DFT results

* rutile GeO2, Ag-on-Ge substitution (Ag_Ge), total spin moment of 0 μB in the +1 charge state and 1 μB in the 0 charge state, with a metastable structure in the +1 charge state: r²SCAN (remark: this method missed its lab check) donor level (0/1+) above E_v 0.23 eV, donor level (0/1+) below E_c 2.28 eV